Simulation summary

At the LAK on r2SCAN geometries level, an O atom (bonded to 2 In and 2 Zn; 2.59 Å from the defect) at an O vacancy holding two H (charge 0; as two H on metals; the missing O was bonded to 3 In and 1 Zn; nearest metals In at 1.8 Å, Zn at 2.0 Å, In at 2.2 Å, In at 2.6 Å and Ga at 3.5 Å) in InGaZnO4 in the amorphous state (remark: such values missed their lab check; a learned potential made the glass; includes a lasting rearrangement of the glass) shows a C_Q(¹⁷O) of 1.48 MHz.